Computed values

| crystal | symmetry | case | method | remark | substitutional energy [eV] |
|---|---|---|---|---|---|
| Ca2AlGeP | P-1 | In substituting for Al, 1 in 6 | PBEsol+D3(BJ) | doubtful: it includes the strain energy of another functional's geometry | 0.60 |
| delafossite AgInO2 | R-3m | V substituting for In, 1 in 7 | r²SCAN | doubtful | -1.75 |
| FrMnBr$_{3}$ | P6$_{3}$/mmc | Te$_{Br}$ center, 1 in every 18 substituted | GGA-PBEsol | not the ground state | 2.16 |
| chalcopyrite CuBS$_{2}$ | - | Mo$_{Cu}$ center, 1 in every 10 substituted | r2SCAN+D3(BJ) | doubtful: the run may have ended in a false, metastable or unconverged electronic or spin state | 3.39 |